MnRu₃ in Pmmm / WC (remark: doubtful: it includes the strain energy of another functional's geometry) / formation energy per atom 0.11 eV per atom
NaS₃SeTeY₃ in P6̄ / DFT (PBE) (remark: doubtful: it includes the strain energy of another functional's geometry) / formation energy per atom -1.41 eV per atom
Ho₂MnSi₃ in P6/mmm / DFT (PBE) / formation energy per atom -0.61 eV per atom
Pb2ZrSnO6 in I4/m / SevenNet-0 (machine-learned potential) / formation energy per atom -1.96 eV per atom
HfTi2N3 in P-3m1 / PET-MAD-S 1.6 (machine-learned potential) / formation energy per atom -1.96 eV per atom
As₂AuCo₂Ni in P6̄2m / DFT-LDA (remark: doubtful: it includes the strain energy of another functional's geometry) / formation energy per atom 0.21 eV per atom
half-Heusler YPdBi in F-43m / vdW-DF2 / formation energy per atom -0.87 eV per atom
Cd₃Pt₃Sn₂ in Pmm2 / DFT (PBEsol) / formation energy per atom -0.16 eV per atom
β-quartz silica / DFT (PBE) / formation energy per atom -2.80 eV per atom; vs experiment: SiO2 (alpha quartz, P3121): formation enthalpy -910.94 kJ/mol
Al₃Sc₂Ta₂ in P6/mmm / WC (remark: doubtful: it includes the strain energy of another functional's geometry) / formation energy per atom -0.33 eV per atom
O₈SiZr₃ in P4/mmm / SevenNet-l3i5 (machine-learned potential) / formation energy per atom -2.77 eV per atom
AuCo₃In₄ in P3m1 / DFT (PBEsol) / formation energy per atom 0.27 eV per atom